DFT results

SnLuPBr in R3m, +1.5% uniaxial strain along [0001]
functional: DFT (r2SCAN)
N(E) within ~0.2 eV of E_F: 0.515 states/eV per atom
mean carrier speed at the Fermi energy: 2.573 10⁵ m/s

TaNbC2 in R-3m
functional: WC
N(E) within ~0.2 eV of E_F: 0.337 states/eV per atom
mean carrier speed at the Fermi energy: 7.658 10⁵ m/s

rock salt HfC, +1% biaxial strain in the (110) plane
functional: MS2
N(E) within ~0.2 eV of E_F: 0.133 states/eV per atom

NbSnTe4, sheet
functional: DFT (PBE)
N(E) within ~0.2 eV of E_F: 0.345 states/eV per atom

B20 NiSi in P213, -1.5% uniaxial strain along [110]
functional: DFT (PBE)
N(E) within ~0.2 eV of E_F: 0.342 states/eV per atom
strain-induced change in total energy: 1.392 meV/atom
applied uniaxial stress (σ > 0 for tension): -2.484 GPa

Ru2TaTi in P4/mmm, +1% biaxial strain in the (001) plane
functional: DFT (PBEsol)
remark: doubtful: the average over energy may be far from the value at the Fermi level itself, and can even change the other way
N(E) within ~0.2 eV of E_F: 0.800 states/eV per atom

IrMgPb2O6 in Fm-3m
functional: DFT (PBE)
N(E) within ~0.2 eV of E_F: 0.599 states/eV per atom

SbGaNAs in Pmm2
functional: DFT (PBE)
N(E) within ~0.2 eV of E_F: 0.251 states/eV per atom
mean carrier speed at the Fermi energy: 5.316 10⁵ m/s
direction-averaged Drude plasma frequency: 3.331 eV
direction-averaged ρλ: 27.28 10⁻¹⁶ Ω m²